Computed values

Si3H8* + Cl* reaction yielding SiH3SiH2SiH2* + HCl* on the Si-terminated (021) face of TiSi2 in the C49 structure (axis convention a < c < b) by rev-vdW-DF2 => Si–H distance in the transition state, breaking bond 1.89 Å, H–Cl distance in the transition state, forming bond 1.51 Å, ν_imag of the transition state (magnitude, slab frozen) 413 1/cm, Bader charge on the adsorbate in the transition state (net) -0.31 e, ZPE(TS) − ZPE(reactant state) -0.07 eV
SiH2F2* → SiHF2* + H* on the Si-terminated (10-11) surface of hexagonal MoSi2 by rev-vdW-DF2 (remark: the saddle is mainly another motion than the bond's breaking) => Si–H distance in the transition state, breaking bond 1.51 Å, ν_imag of the transition state (magnitude, slab frozen) 46 1/cm, Bader charge on the adsorbate in the transition state (net) -0.06 e, ZPE(TS) − ZPE(reactant state) -0.02 eV
SiH3N(CH3)2* → SiH2N(CH3)2* + H* on Si-precovered Ni/Si-terminated NiSi(111) (2.6 Si/nm²), surface cell area 1.16 nm² by rev-vdW-DF2 (remark: the saddle is mainly another motion than the bond's breaking) => Si–H distance in the transition state, breaking bond 1.63 Å, ν_imag of the transition state (magnitude, slab frozen) 166 1/cm, Bader charge on the adsorbate in the transition state (net) -0.08 e, ZPE(TS) − ZPE(reactant state) -0.04 eV
SiHN(CH3)2* ⟶ SiN(CH3)2* + H* at the Si-terminated (011) facet of PtSi (lattice constants b < a < c) by rev-vdW-DF2 => Si–H distance in the transition state, breaking bond 2.37 Å, ν_imag of the transition state (magnitude, slab frozen) 118 1/cm, Bader charge on the adsorbate in the transition state (net) -0.44 e, ZPE(TS) − ZPE(reactant state) -0.06 eV
Si2H6* + Br* → SiH3SiH2* + HBr* on Si-terminated Mo3Si(110) by rev-vdW-DF2 => Si–H distance in the transition state, breaking bond 4.47 Å, H–Br distance in the transition state, forming bond 1.44 Å, ν_imag of the transition state (magnitude, slab frozen) 123 1/cm, Bader charge on the adsorbate in the transition state (net) -0.25 e, ZPE(TS) − ZPE(reactant state) -0.04 eV
SiHI* → SiI* + H* on the Si-terminated TaSi2(10-12) surface by rev-vdW-DF2 => Si–H distance in the transition state, breaking bond 1.98 Å, ν_imag of the transition state (magnitude, slab frozen) 362 1/cm, Bader charge on the adsorbate in the transition state (net) -0.51 e, ZPE(TS) − ZPE(reactant state) -0.04 eV
dissociation of adsorbed SiH2OH into adsorbed SiHOH and H on Ru(0001) by rev-vdW-DF2 => Si–H distance in the transition state, breaking bond 2.12 Å, ν_imag of the transition state (magnitude, slab frozen) 195 1/cm, Bader charge on the adsorbate in the transition state (net) 0.26 e, ZPE(TS) − ZPE(reactant state) -0.03 eV
decomposition of adsorbed SiH2Cl2 to adsorbed SiHCl2 and adsorbed H on silicon-terminated CoSi2(111) with 16.1 preadsorbed silicon atoms per square nanometer, surface cell area 1.12 nm² by rev-vdW-DF2 => Si–H distance in the transition state, breaking bond 1.76 Å, ν_imag of the transition state (magnitude, slab frozen) 397 1/cm, Bader charge on the adsorbate in the transition state (net) -0.35 e, ZPE(TS) − ZPE(reactant state) -0.11 eV
H loss from cyclo[CH(SiH2)CHCHCHCH]* to the surface, giving cyclo[CH(SiH)CHCHCHCH]* + H*, on Co/Si-terminated CoSi(100) by rev-vdW-DF2 => Si–H distance in the transition state, breaking bond 2.54 Å, ν_imag of the transition state (magnitude, slab frozen) 245 1/cm, Bader charge on the adsorbate in the transition state (net) -0.17 e, ZPE(TS) − ZPE(reactant state) -0.07 eV
dissociation of adsorbed SiH2OH into adsorbed SiHOH and H on Mo(321) by rev-vdW-DF2 => Si–H distance in the transition state, breaking bond 2.00 Å, ν_imag of the transition state (magnitude, slab frozen) 485 1/cm, Bader charge on the adsorbate in the transition state (net) -0.65 e, ZPE(TS) − ZPE(reactant state) -0.07 eV
elementary step *SiH2N(C(CH3)(NCH3))(CH3) → *SiHN(C(CH3)(NCH3))(CH3) + *H over IrSi(011) (Si-terminated, cell with b < a < c) by rev-vdW-DF2 (remark: the saddle has no imaginary mode on a rigid slab; the barrier may be too low, as DFT didn't follow the whole path) => Si–H distance in the transition state, breaking bond 2.29 Å, Bader charge on the adsorbate in the transition state (net) 0.51 e, ZPE(TS) − ZPE(reactant state) -0.05 eV
SiH3Cl* → SiH2Cl* + H* on the Si-terminated Mo5Si3(110) surface by rev-vdW-DF2 (remark: the barrier may be too low, as DFT didn't follow the whole path; it probably has a faster way to split) => Si–H distance in the transition state, breaking bond 1.83 Å, ν_imag of the transition state (magnitude, slab frozen) 123 1/cm, Bader charge on the adsorbate in the transition state (net) -0.43 e, ZPE(TS) − ZPE(reactant state) -0.02 eV
the reaction SiH2* → SiH* + H* on Ir(211) by rev-vdW-DF2 (remark: the saddle is mainly another motion than the bond's breaking) => Si–H distance in the transition state, breaking bond 1.55 Å, ν_imag of the transition state (magnitude, slab frozen) 139 1/cm, Bader charge on the adsorbate in the transition state (net) 0.64 e, ZPE(TS) − ZPE(reactant state) -0.04 eV
SiH3Cl* → SiH2Cl* + H* on the Si-terminated NiSi2(111) surface by rev-vdW-DF2 => Si–H distance in the transition state, breaking bond 1.66 Å, ν_imag of the transition state (magnitude, slab frozen) 236 1/cm, Bader charge on the adsorbate in the transition state (net) -0.24 e, ZPE(TS) − ZPE(reactant state) -0.09 eV
SiH2F* → SiHF* + H* on the Si-terminated NbSi2(10-12) surface by rev-vdW-DF2 (remark: further bonds break past the saddle) => Si–H distance in the transition state, breaking bond 2.08 Å, ν_imag of the transition state (magnitude, slab frozen) 487 1/cm, Bader charge on the adsorbate in the transition state (net) -0.64 e, ZPE(TS) − ZPE(reactant state) -0.12 eV
the reaction Si3H8* → SiH3SiHSiH3* + H* on Si-terminated MnP-type RhSi(011) (axes b < a < c) by rev-vdW-DF2 (remark: it probably has a faster way to split) => Si–H distance in the transition state, breaking bond 1.74 Å, ν_imag of the transition state (magnitude, slab frozen) 400 1/cm, Bader charge on the adsorbate in the transition state (net) -0.21 e, ZPE(TS) − ZPE(reactant state) 0.01 eV
the reaction SiHBr* → SiBr* + H* on Si-terminated TiSi(210) (axes b < c < a) by rev-vdW-DF2 => Si–H distance in the transition state, breaking bond 2.10 Å, ν_imag of the transition state (magnitude, slab frozen) 705 1/cm, Bader charge on the adsorbate in the transition state (net) -0.70 e, ZPE(TS) − ZPE(reactant state) -0.09 eV